Calculated properties

AM05 predicts that ZnRhSr [P4/nmm] has an electronic DOS in a window of about ±0.2 eV centered on the Fermi energy of 0.455 states/eV per atom.
PET-MAD-S 1.6+D3(BJ) (machine-learned potential) predicts that ZnHg2In3P3S3 [Cm] has a modulus of rigidity (Hill average) of 25.98 GPa, a modulus of elasticity (Hill average) of 68.65 GPa, a frequency of the highest optical mode at Γ in the computed cell of 364.6 cm^-1, an energy of mixing ΔE_mix (reference states: HgInPS and ZnInPS, both in space group R3m) of -5.111 meV/atom, a Poisson's ratio (Voigt–Reuss–Hill average) of 0.321 and a longitudinal acoustic velocity (polycrystalline average) of 4.171 km s⁻¹.
HSE06 hybrid DFT predicts that neutral v_Si (next to 8 Mo, 1 Ta and 1 V) in Mo8VTaSi6 [C2] (32 atoms/cell) has an electronic DOS in a window of about ±0.4 eV centered on the Fermi energy of 0.483 states/eV per atom.
r²SCAN+rVV10 predicts that neutral V_Zr in Zr6NO [R-3] (32 atoms/cell) has an electronic DOS in a window of about ±0.4 eV centered on the Fermi energy of 0.714 states/eV per atom.
HSE06 hybrid DFT predicts that neutral P_As (site 1 of 3) in Al7P2As5 [Imm2] (28 atoms per supercell, pure elements as reference) has a ΔE_f of -0.21 eV.
HSE06 hybrid DFT gives the (100) surface plane of Ga2Au3Y [C2/m] (thickness t = 15.2 Å) a work function of 4.50 eV.
PET-OMat-S (machine-learned potential) gives the (110) surface plane of InZn3 [Cmcm] (thickness t = 9.7 Å) a surface energy per unit area of 0.44 J m-2.
r2SCAN meta-GGA gives Pt_Ir in IrBa4O6 [R-3c] (1 out of 4) a total spin moment m_s of the cell of 3 Bohr magnetons and a maximum atom-resolved spin moment of 0.521 Bohr magnetons.
PET-MAD-S 1.6 (machine-learned potential) gives Mo_W in W4ZrO12 [I4/mmm] (1 out of 8) a substitution energy of 0.42 eV.
r²SCAN+SOC gives BiCuBaSe3 [P21/m] an average electron effective mass of 0.34 m_e.
HSE06 hybrid DFT gives the (001) surface plane of Zn3ZrSc [Cmcm] (thickness t = 8.5 Å) a work function of 3.98 eV.
PBEsol+SOC predicts that RuLa2CaO6 [P21/c] has a maximum atom-resolved spin moment of 1.396 Bohr magnetons and a largest orbital moment magnitude on any atom of 0.093 Bohr magnetons.
DFT (PBEsol) gives PdCaO3 [P6322] a calculated maximum bandgap in the neighbourhood of the Fermi energy of 1.616 eV and a calculated gap between the highest occupied and lowest unoccupied levels of 1.616 eV.
MACE-MPA-0 (machine-learned potential) gives the (10-11) surface plane of ZrHf2Sc2 [R-3m] (thickness t = 8.2 Å) a surface energy per unit area of 1.46 J m-2.
GAM gives the (110) surface plane of PdRuAs [F-43m] (thickness t = 8.1 Å) a calculated E_gap of 0.00 eV.
r2SCAN meta-GGA gives BiBa2As5 [Cm] a formation energy of -0.75 eV atom⁻¹.
DFT (PBEsol) gives Rh3Mg2Si [Cmmm] a calculated E_gap of 0.00 eV.
WC gives ScGaO3 [R3c] a formation energy of -2.74 eV atom⁻¹.
r²SCAN+SOC gives S substituting for Te in Zr3Te [P4/mmm] (1 in 8) an electronic DOS in a window of about ±0.4 eV centered on the Fermi energy of 0.826 states/eV per atom.
rMS-RPBEl predicts that Fe_Ru in AlRu2Si [P4/mmm] (1 out of 16) (remark: doubtful: it includes the strain energy of another functional's geometry) has a substitution energy of 0.80 eV.
DFT-LDA gives the (10-11) surface plane of SnAu2In2 [P-3m1] (thickness t = 10.1 Å) an electronic DOS in a window of about ±0.2 eV centered on the Fermi energy of 0.452 states/eV per atom.
DFT (PBEsol) predicts that the (11-20) surface of NiAgCu2 [R3m] (5.3 Å film) has a surface energy per unit area of 1.68 J m-2.
SCAN+rVV10 predicts that the (100) surface plane of AuPtLaSi2 [P4/nmm] (thickness t = 10.8 Å) has a work function of 4.23 eV.
HSE06 hybrid DFT predicts that Co6NbTa6 [R-3m] has a calculated E_gap of 0.00 eV.